First-principles data

CeAu4ZnGa (I-4m2)
functional: OFR2
net moment: 0.12 μB per atom

Mg4NiRhCo2Sb4 (I222)
functional: DFT-r2SCAN
net moment: 0.25 μB per atom

Cu3Au-type NiPt3
functional: LDA (VWN)
remark: doubtful
net moment: 0.28 μB per atom

Ca6Cr2O (Fm-3m)
functional: DFT-HSE06
remark: not the ground state
net moment: 1.09 μB per atom

FeCo2Ni9 (P4/mmm), under 4 GPa pressure
functional: r2SCAN+rVV10
net moment: 1.13 μB per atom

HoInSe2 (R-3m)
functional: r2SCAN+SOC
net moment: 0.97 μB per atom

VF3 (Pm-3m), up-up-down-down spin configuration
functional: AM05
net moment: 0.00 μB per atom

CsCoCl3 (P63/mmc)
functional: TPSS
net moment: 0.60 μB per atom

FeAu2In2 (P-3m1)
functional: DFT-PBEsol
net moment: 0.60 μB per atom

CeCu2Al3 (P6/mmm)
functional: DFT-HSE06
net moment: 0.19 μB per atom

Co6AlGa (P4/mmm), -0.75% biaxial strain in the (110) plane
functional: rMS-RPBEl
net moment: 1.07 μB per atom

Sr2MnWO6 (P21/c), +2.4% biaxial strain parallel to (100)
functional: DFT-HSE06
remark: not the ground state
net moment: 0.50 μB per atom

RbCrVCl6 (P-31c), +0.5% biaxial strain parallel to (0001)
functional: WC
net moment: 0.67 μB per atom

SrMnGe (P4/nmm)
functional: PBEsol+SOC
net moment: 0.73 μB per atom

RbMnVF6 (P312)
functional: DFT-r2SCAN
net moment: 0.78 μB per atom

Hf3FeIr2 (P4/mmm), +1.2% biaxial strain parallel to (001)
functional: DFT-r2SCAN
remark: doubtful
net moment: 0.26 μB per atom

Fe14CoCd (Cmmm), -1.2% biaxial strain parallel to (001)
functional: DFT-r2SCAN
net moment: 2.43 μB per atom

Zn2CrSe4 (P-42m)
functional: rev-vdW-DF2
net moment: 0.29 μB per atom

Ni4P2O9 (Pnma)
functional: DFT-PBEsol
net moment: 0.40 μB per atom

Mn3Pt (P-4m2), under uniaxial strain of +0.8% in the [100] direction
functional: DFT-PBEsol
net moment: 0.00 μB per atom

Co4Pt3Mn2 (C2/m), -3.6% equibiaxial strain in (001), other strain components zero
functional: DFT-PBEsol
remark: doubtful
net moment: 0.12 μB per atom

FeSi2 (I4/mmm)
functional: PBEsol+SOC
net moment: 0.25 μB per atom

BaLaFeSnO6 (Pc), in the ferromagnetic phase
functional: DFT-HSE06
net moment: 0.50 μB per atom

RuCo2NiAl4 (P4/mmm), -1.2% biaxial strain parallel to (100)
functional: DFT-PBEsol
net moment: 0.00 μB per atom

Cu2Cr3NbS8 (R-3m)
functional: HSE12
net moment: 0.64 μB per atom

Fe5RhPt2 (I4/mmm)
functional: MS-PBEl
net moment: 1.96 μB per atom

Fe2ZrGe2 (I4/mmm)
functional: AM05
net moment: 0.38 μB per atom

Ba2CoPtN (P4/mmm), under 4 GPa pressure
functional: HISS
net moment: 0.00 μB per atom

UAu2 (Cmmm), +1% biaxial strain parallel to (001)
functional: DFT-HSE06
net moment: 0.00 μB per atom

HfCuF6 (R-3m), in the HfAgF6 lattice
functional: DFT-PBEsol
net moment: 0.12 μB per atom

Sc2MnAg (P4/mmm)
functional: vdW-DF-cx
net moment: 0.23 μB per atom

MnSn2 (I4/mmm)
functional: DFT-r2SCAN
remark: not the ground state
net moment: 1.29 μB per atom